Computed values

V3Sn (Cmcm) by r2SCAN meta-GGA -> reflectance (λ = 450 nm) 51 %, reflectance (λ = 550 nm) 53 %, reflectance (λ = 633 nm) 53 %, reflectance (λ = 650 nm) 53 %
C12H12Br3N2Sb (P-1, no. 2) by r²SCAN+rVV10 -> single-crystal elastic constant C24 -2.5 GPa, single-crystal elastic constant C25 -1.1 GPa, single-crystal elastic constant C26 18.3 GPa, single-crystal elastic constant C34 -0.1 GPa, single-crystal elastic constant C35 1.0 GPa, single-crystal elastic constant C36 -3.0 GPa
Mg2AuIn (P4/mmm, no. 123) by r2SCAN meta-GGA -> D(EF) with spin-orbit interaction 0.32 per eV per atom
1T-VSeS by r²SCAN+rVV10 -> imaginary part of the interband dielectric function at 3 eV 7.4, imaginary part of the interband dielectric function at 5 eV 7.9
BaPd2Zn2 (Fddd, no. 70) by r2SCAN meta-GGA -> C_abs/V of a small sphere in water (400–700 nm) 27 μm²/μm³, C_abs/V of a small sphere in water (700–1350 nm) 5.9 μm²/μm³
Ca3NiPd6Pt2 (R-3m, no. 166) by r2SCAN meta-GGA -> DOS(EF) 0.64 per eV per atom
Cu2CdSnTe3Se (Cm, no. 8) by r²SCAN+rVV10 -> 5p orbital population per Sn atom (occupied states) 2.2, 5s orbital population per Te atom (occupied states) 1.8, tellurium 5s band centre (filled states only, valence band top at zero) -11.75 eV, 5p orbital population per Te atom (occupied states) 4.6, tellurium 5p band centre (filled states only, valence band top at zero) -3.20 eV, 4p orbital population per Se atom (occupied states) 4.8
MgHfIrGa (F-43m, no. 216) by r2SCAN meta-GGA -> imaginary part of the interband dielectric function at 0.5 eV 15, imaginary part of the interband dielectric function at 0.75 eV 47, imaginary part of the interband dielectric function at 1 eV 32, imaginary part of the interband dielectric function at 1.25 eV 45, imaginary part of the interband dielectric function at 1.5 eV 22, imaginary part of the interband dielectric function at 2 eV 15
BaMn2Am2O7 (I4/mmm, no. 139) by r²SCAN+U -> principal EFG component Vzz at the Ba site 8.93 ×10²¹ V/m², electric field gradient asymmetry η at the barium nucleus 0.00, magnitude of the Ba quadrupole coupling constant 51.0 MHz, Ba NQR frequency ν_NQR (highest line) 25.5 MHz, principal EFG component Vzz at the Mn site 0.67 ×10²¹ V/m², electric field gradient asymmetry η at the manganese nucleus 0.00
Ca2Ni15Cu2 (R-3m, no. 166) by r2SCAN meta-GGA -> average net Bader charge per Ca atom 1.37 e, average net Bader charge per Ni atom -0.19 e, average net Bader charge per Cu atom 0.05 e
C7H13Br3OTe (P-1, no. 2) by r²SCAN+rVV10 -> principal EFG component Vzz at the O site -16.7 ×10²¹ V/m², electric field gradient asymmetry η at the oxygen nucleus 0.91, magnitude of the O quadrupole coupling constant 10.3 MHz, O NQR frequency ν_NQR (highest line) 2.78 MHz, principal EFG component Vzz at the Te site -55.1 ×10²¹ V/m², electric field gradient asymmetry η at the tellurium nucleus 0.86
TiCuGaGe (P4/nmm, no. 129) by r2SCAN meta-GGA -> first-neighbor distance r(Cu–Ge) 2.52 Å, Ga–Ga nearest-neighbor distance 2.61 Å, first-neighbor distance r(Ti–Ge) 2.65 Å